With r²SCAN, we obtain for a Ba2PbO4(100) slab (space group Cmce) a surface formation energy of 0.76 J/m².